First-principles data

Compound; Space group; Case; Functional; Remark; Result
4H-SiC; -; pair made of a substitutional Ga impurity at the Si site and a substitutional Ti impurity at the Si site, 4H polytype, charge 0, spin 1/2, on the hexagonal site of Si and the quasi-cubic site of Si, about Cs symmetry, nucleus: Ti with 4 C at 1.97 to 2.01 Å, part of the defect, 3.7 Å from the atom with the most spin; DD-PBE0 on HSE06 geometries; "transition-metal guests' couplings missed their lab check; probably depends on the cell's size"; "⁴⁷Ti Fermi contact term a_iso 0.24 MHz; ⁴⁷Ti anisotropic hyperfine coupling b (A∥ = a + 2b) -0.09 MHz"
HfZrO4; Pc; Ti on Hf's site next to interstitial H, polar orthorhombic phase, Hf and Zr in alternate (001) planes, charge 0, spin 1/2, about C1 symmetry, nucleus: Ti with 7 O at 2.08 to 2.36 Å and 1 H at 2.30 Å, part of the defect and with the most spin; r2SCAN on HSE06 geometries; "transition-metal guests' couplings missed their lab check; much of the isotropic part may be the PAW potential's error; the orbital term is left out, and may be large; in a test radical the isotropic part was over 25% off the all-electron value"; ⁴⁷Ti Fermi contact term a_iso 25.4 MHz
rutile (TiO2); -; substitutional Ta impurity at the Ti site, charge 0, spin 1/2, about C2v symmetry, nucleus: Ti with 6 O at 1.86 to 2.03 Å, 2.86 Å from the atom with the most spin, the lower in isotropic coupling's size of 2 such; r2SCAN on HSE06 geometries; "hardly checked against measurements for such a metal; the defect's images may have set the spin's place; much of the isotropic part may be the PAW potential's error; the orbital term is left out, and may be large; in a test radical the isotropic part was over 25% off the all-electron value"; ⁴⁷Ti Fermi contact term a_iso 1.23 MHz